α-cristobalite SiO2(101) at a hydroxyl coverage of 4.9 nm⁻² (one OH per silanol Si), reaction O-SiCl3* + H2O + pyridine → O-SiCl2(OH)* + pyridine·HCl (co-reactant's ligand exchange; following O-H* + SiCl4 → O-SiCl3* + HCl; the grafted Si is bonded to one O of the surface), in-plane supercell area of 1.63 nm² by r²SCAN+rVV10 (remark: the saddle covers only a later part of the step; so low a frequency is only rough) => TS imaginary frequency (lower bound) 109 cm^-1